DFT results

1. Ba2HgZnO4 (P2, no. 3), (100)-plane biaxial strain: +4.5%: MACE-MPA-0 (machine-learned potential) E_strained − E_unstrained 22.54 meV per atom, half-trace of the in-plane stress tensor (compression negative) 4.010 GPa
2. MoSTe (R3m, no. 160), (0001)-plane biaxial strain: -3%: PBE+rVV10L E_strained − E_unstrained 25.59 meV per atom, half-trace of the in-plane stress tensor (compression negative) -6.621 GPa
3. NaCl-type lanthanum phosphide, applied [110]–[001] shear of +2.4%: AM05 E_strained − E_unstrained 1.666 meV per atom, τ 0.810 GPa
4. TiSTe, sheet, +3% uniaxial strain along a shortest lattice vector: r²SCAN+SOC E_strained − E_unstrained 6.074 meV per atom, uniaxial membrane stress (negative in compression) 1.740 N/m